Computed values

formula & case & theory & remark & smallest bonded O–Ta distance [Å] & longest O–Ta bond length [Å] & O–Ti bond length to the adsorbate [Å] \\
\hline
Ta$_2$O$_5$ (amorphous, 4.7 surface OH per nm²) & surface O atom (bonded to 2 Ta, and to Ti of the adsorbate; 1.8 Å below the adsorbate-free surface's top heavy atom) beside the adsorbed product of the step O-H* + Ti(OiPr)4 → O-Ti(OiPr)3* + iPrOH, surface concentration Γ = 0.79 nm⁻² & r2SCAN+rVV10 & one small patch, and a learned potential made the glass; the surface is metastable, as it has a lower form; the product may have lower forms & 1.97 & 2.09 & 2.13 \\